First-principles data

## Co5SbO8 in C2/c
r²SCAN+U results
root-mean-square displacement of cobalt atoms along a at 298 K: 0.073 Å
b-axis RMS displacement of Co at 298 K: 0.072 Å
r.m.s. amplitude of thermal vibration of Co along the c-axis at T = 298 K: 0.073 Å
root-mean-square displacement of antimony atoms along a at 298 K: 0.060 Å
b-axis RMS displacement of Sb at 298 K: 0.059 Å
r.m.s. amplitude of thermal vibration of Sb along the c-axis at T = 298 K: 0.057 Å

## orthorhombic Co$_{6}$Al$_{5}$Si (cobalt aluminum silicide) in Cmmm, No. 65
r²SCAN results
root-mean-square displacement of silicon atoms along a at 298 K: 0.065 Å
b-axis RMS displacement of Si at 298 K: 0.063 Å
r.m.s. amplitude of thermal vibration of Si along the c-axis at T = 298 K: 0.062 Å

## trigonal CaBiSbO$_{6}$ in P-31c, No. 163
r²SCAN results
r.m.s. amplitude of thermal vibration of O along the c-axis at T = 298 K: 0.092 Å
u$_{rms}$ of O perpendicular to c at 298 K: 0.086 Å

## rhombohedral Rb$_{2}$K$_{2}$BeAs$_{2}$ (rubidium potassium beryllium arsenide) in R-3m, No. 166
r²SCAN+rVV10 results
r.m.s. amplitude of thermal vibration of Rb along the c-axis at T = 298 K: 0.164 Å
u$_{rms}$ of Rb perpendicular to c at 298 K: 0.182 Å
r.m.s. amplitude of thermal vibration of K along the c-axis at T = 298 K: 0.240 Å
u$_{rms}$ of K perpendicular to c at 298 K: 0.166 Å
r.m.s. amplitude of thermal vibration of Be along the c-axis at T = 298 K: 0.156 Å
u$_{rms}$ of Be perpendicular to c at 298 K: 0.141 Å

## monoclinic NaCa$_{2}$IO$_{6}$ in P2$_{1}$/c, No. 14
r²SCAN results
root-mean-square displacement of sodium atoms along a at 298 K: 0.098 Å
b-axis RMS displacement of Na at 298 K: 0.091 Å
r.m.s. amplitude of thermal vibration of Na along the c-axis at T = 298 K: 0.092 Å
root-mean-square displacement of calcium atoms along a at 298 K: 0.087 Å
b-axis RMS displacement of Ca at 298 K: 0.081 Å
r.m.s. amplitude of thermal vibration of Ca along the c-axis at T = 298 K: 0.094 Å

## Sc3Cu4Si4 in Immm
r²SCAN results
root-mean-square displacement of scandium atoms along a at 298 K: 0.069 Å
b-axis RMS displacement of Sc at 298 K: 0.080 Å
r.m.s. amplitude of thermal vibration of Sc along the c-axis at T = 298 K: 0.067 Å
root-mean-square displacement of copper atoms along a at 298 K: 0.084 Å
b-axis RMS displacement of Cu at 298 K: 0.072 Å
r.m.s. amplitude of thermal vibration of Cu along the c-axis at T = 298 K: 0.091 Å

## monoclinic HfV$_{2}$F$_{8}$ (hafnium vanadium fluoride) in C2/m, No. 12
r²SCAN+U results
root-mean-square displacement of fluorine atoms along a at 298 K: 0.123 Å
b-axis RMS displacement of F at 298 K: 0.121 Å
r.m.s. amplitude of thermal vibration of F along the c-axis at T = 298 K: 0.115 Å

## orthorhombic Co$_{2}$(SeO$_{3}$)F$_{2}$ in Pnma, No. 62
r²SCAN+U results
root-mean-square displacement of cobalt atoms along a at 298 K: 0.077 Å
b-axis RMS displacement of Co at 298 K: 0.079 Å
r.m.s. amplitude of thermal vibration of Co along the c-axis at T = 298 K: 0.080 Å
root-mean-square displacement of selenium atoms along a at 298 K: 0.078 Å
b-axis RMS displacement of Se at 298 K: 0.069 Å
r.m.s. amplitude of thermal vibration of Se along the c-axis at T = 298 K: 0.078 Å

## orthorhombic BiIn$_{2}$TaO$_{8}$ (bismuth indium tantalum oxide) in Cmmm, No. 65
r²SCAN results
root-mean-square displacement of bismuth atoms along a at 298 K: 0.054 Å
b-axis RMS displacement of Bi at 298 K: 0.086 Å
r.m.s. amplitude of thermal vibration of Bi along the c-axis at T = 298 K: 0.055 Å
root-mean-square displacement of indium atoms along a at 298 K: 0.069 Å
b-axis RMS displacement of In at 298 K: 0.071 Å
r.m.s. amplitude of thermal vibration of In along the c-axis at T = 298 K: 0.056 Å

## RbCr5S8 in C2/m
r²SCAN results
root-mean-square displacement of sulfur atoms along a at 298 K: 0.080 Å
b-axis RMS displacement of S at 298 K: 0.076 Å
r.m.s. amplitude of thermal vibration of S along the c-axis at T = 298 K: 0.083 Å

## MgSiTeO6 in P-31c
r²SCAN results
r.m.s. amplitude of thermal vibration of O along the c-axis at T = 298 K: 0.070 Å
u$_{rms}$ of O perpendicular to c at 298 K: 0.065 Å

## tetragonal Mn$_{2}$VO$_{6}$ (manganese vanadium oxide) in P4$_{2}$/mnm, No. 136
r²SCAN+U results
r.m.s. amplitude of thermal vibration of Mn along the c-axis at T = 298 K: 0.048 Å
u$_{rms}$ of Mn perpendicular to c at 298 K: 0.052 Å
r.m.s. amplitude of thermal vibration of V along the c-axis at T = 298 K: 0.050 Å
u$_{rms}$ of V perpendicular to c at 298 K: 0.060 Å
r.m.s. amplitude of thermal vibration of O along the c-axis at T = 298 K: 0.059 Å
u$_{rms}$ of O perpendicular to c at 298 K: 0.070 Å

## tetragonal Sr$_{2}$CuTe$_{2}$F$_{2}$ in P-4m2, No. 115
r²SCAN results
r.m.s. amplitude of thermal vibration of Sr along the c-axis at T = 298 K: 0.159 Å
u$_{rms}$ of Sr perpendicular to c at 298 K: 0.098 Å
r.m.s. amplitude of thermal vibration of Cu along the c-axis at T = 298 K: 0.139 Å
u$_{rms}$ of Cu perpendicular to c at 298 K: 0.121 Å
r.m.s. amplitude of thermal vibration of Te along the c-axis at T = 298 K: 0.127 Å
u$_{rms}$ of Te perpendicular to c at 298 K: 0.113 Å

## triclinic Na$_{2}$CrTi$_{2}$Se$_{6}$ (sodium chromium titanium selenide) in P-1, No. 2
r²SCAN results
root-mean-square displacement of sodium atoms along a at 298 K: 0.158 Å
b-axis RMS displacement of Na at 298 K: 0.154 Å
r.m.s. amplitude of thermal vibration of Na along the c-axis at T = 298 K: 0.130 Å
root-mean-square displacement of chromium atoms along a at 298 K: 0.087 Å
b-axis RMS displacement of Cr at 298 K: 0.087 Å
r.m.s. amplitude of thermal vibration of Cr along the c-axis at T = 298 K: 0.101 Å

## BaLaGaO4 in P212121
r²SCAN results
root-mean-square displacement of gallium atoms along a at 298 K: 0.068 Å
b-axis RMS displacement of Ga at 298 K: 0.075 Å
r.m.s. amplitude of thermal vibration of Ga along the c-axis at T = 298 K: 0.066 Å
root-mean-square displacement of oxygen atoms along a at 298 K: 0.099 Å
b-axis RMS displacement of O at 298 K: 0.104 Å
r.m.s. amplitude of thermal vibration of O along the c-axis at T = 298 K: 0.100 Å

## monoclinic bis(hydrazine)manganese(II) chloride (MnN$_{4}$H$_{8}$Cl$_{2}$) in C2/m, No. 12
r²SCAN+rVV10 results
root-mean-square displacement of hydrogen atoms along a at 298 K: 0.221 Å
b-axis RMS displacement of H at 298 K: 0.218 Å
r.m.s. amplitude of thermal vibration of H along the c-axis at T = 298 K: 0.184 Å
root-mean-square displacement of chlorine atoms along a at 298 K: 0.125 Å
b-axis RMS displacement of Cl at 298 K: 0.147 Å
r.m.s. amplitude of thermal vibration of Cl along the c-axis at T = 298 K: 0.144 Å